Simulation summary

Our DFT code (LDA, rigid bands) gives CN|Ge4|H with 4.5×10¹² electrons per cm² an electric-field-induced change in E<sub>g</sub> of -11 meV, a gate voltage of -3.70 V and a capacitance-equivalent thickness (CET) of 2.41 nm.

VASP (PBE, rigid bands) predicts that H|Si3|Cl at −2.5% strain with 16×10¹² electrons per cm² has an electric-field-induced change in E<sub>g</sub> of -45 meV, a gate voltage of 2.35 V and a capacitance-equivalent thickness (CET) of 1.71 nm.

Our DFT code (LDA, charged gate) predicts that CH3|Si2|H at −0.7% strain with 8.5×10¹² electrons per cm² has an electric-field-induced change in E<sub>g</sub> of -2 meV, a gate voltage of 2.29 V and a capacitance-equivalent thickness (CET) of 1.64 nm.

Our DFT code (LDA, rigid bands) gives H|Si1Ge1|H at −1% strain with 6×10¹² holes per cm² an electric-field-induced change in E<sub>g</sub> of -56 meV, a gate voltage of -0.572 V and a capacitance-equivalent thickness (CET) of 1.77 nm.

r2SCAN predicts that H|Si1Ge1|CH3 at −1% strain with 5×10¹² holes per cm² has an electric-field-induced change in E<sub>g</sub> of -66 meV.

VASP (PBE, rigid bands) gives H/Si<sub>5</sub>/Br at −1.5% strain and a hole density of 2×10¹³ cm⁻² an electric-field-induced change in E<sub>g</sub> of -123 meV and a capacitance-equivalent thickness (CET) of 1.82 nm.

r2SCAN gives H|Si3|F at −1% strain with 15×10¹² electrons per cm² an electric-field-induced change in E<sub>g</sub> of -55 meV and a capacitance-equivalent thickness (CET) of 1.70 nm.

VASP (PBE, rigid bands) gives Br/Si<sub>2</sub>/Br under 2% tensile strain at an electron density of 2.5×10¹³ cm⁻² an electric-field-induced change in E<sub>g</sub> of -9 meV, a gate voltage of 1.81 V and a capacitance-equivalent thickness (CET) of 1.40 nm.

VASP (PBE, rigid bands) predicts that a 1.5% compressively strained, F/H-terminated Si<sub>2</sub>Ge<sub>4</sub> slab with an areal hole concentration of 8×10¹² cm⁻² has an electric-field-induced change in E<sub>g</sub> of -169 meV.

VASP (PBE, rigid bands) predicts that H|Si2|H with 11.5×10¹² electrons per cm² has an electric-field-induced change in E<sub>g</sub> of -6 meV, a gate voltage of 1.98 V and a capacitance-equivalent thickness (CET) of 1.70 nm.

VASP (PBE, rigid bands) gives the F–Si<sub>3</sub>–H film at n<sub>e</sub> = 10×10¹² cm⁻² an electric-field-induced change in E<sub>g</sub> of 29 meV and a capacitance-equivalent thickness (CET) of 1.87 nm.

Our DFT code (LDA, rigid bands) predicts that H|Ge3|H at −1% strain with 6×10¹² electrons per cm² has an electric-field-induced change in E<sub>g</sub> of -14 meV, a gate voltage of 1.15 V and a capacitance-equivalent thickness (CET) of 2.22 nm.

Our DFT code (LDA, charged gate) gives H|Si2Ge1|Cl at −1.5% strain with 20×10¹² electrons per cm² an electric-field-induced change in E<sub>g</sub> of -96 meV and a capacitance-equivalent thickness (CET) of 1.64 nm.

Our DFT code (LDA, charged gate) predicts that Br/Si<sub>2</sub>/Br at −1.5% strain and a hole density of 2×10¹³ cm⁻² has an electric-field-induced change in E<sub>g</sub> of -7 meV.

VASP (PBE, rigid bands) predicts that Br|Si4|Br at −1% strain with 22×10¹² holes per cm² has an electric-field-induced change in E<sub>g</sub> of -53 meV, a gate voltage of -2.13 V and a capacitance-equivalent thickness (CET) of 1.50 nm.

r2SCAN gives H|Si5|H at −1.2% strain with 8×10¹² holes per cm² an electric-field-induced change in E<sub>g</sub> of -57 meV.

Quantum ESPRESSO (PBE, charged gate) gives Cl|Si1Ge3Si1|NC at −2% strain with 24.5×10¹² holes per cm² an electric-field-induced change in E<sub>g</sub> of -30 meV.

VASP (PBE, rigid bands) gives H|Si3|H at −0.7% strain with 6×10¹² electrons per cm² an electric-field-induced change in E<sub>g</sub> of -14 meV, a gate voltage of 1.42 V and a capacitance-equivalent thickness (CET) of 1.80 nm.

Quantum ESPRESSO (PBE, charged gate) predicts that Cl|Si1Ge2Si1|NC at −2% strain with 10.5×10¹² holes per cm² has an electric-field-induced change in E<sub>g</sub> of -16 meV, a gate voltage of -1.28 V and a capacitance-equivalent thickness (CET) of 1.62 nm.

Quantum ESPRESSO (PBE, charged gate) predicts that the CN-terminated Ge<sub>1</sub>Si<sub>1</sub> slab with an H-passivated back side at −1.7% strain and a sheet electron concentration of 25×10¹² cm⁻² has an electric-field-induced change in E<sub>g</sub> of 74 meV.

Our DFT code (LDA, rigid bands) gives F/Ge<sub>2</sub>/H (strain ε = −2.5%, electron density N<sub>s</sub> = 15×10¹² cm⁻²) an electric-field-induced change in E<sub>g</sub> of 22 meV.

VASP (PBE, rigid bands) gives CH3|Ge2Si2|H at +1.5% strain with 8×10¹² holes per cm² an electric-field-induced change in E<sub>g</sub> of 122 meV and a capacitance-equivalent thickness (CET) of 1.77 nm.

Our DFT code (LDA, charged gate) gives H|Si5|H at +2.5% strain with 8×10¹² holes per cm² an electric-field-induced change in E<sub>g</sub> of -46 meV.

VASP (PBE, rigid bands) gives Br/Si<sub>4</sub>/H at a sheet electron density of 1.25×10¹³ cm⁻² an electric-field-induced change in E<sub>g</sub> of 32 meV and a capacitance-equivalent thickness (CET) of 1.51 nm.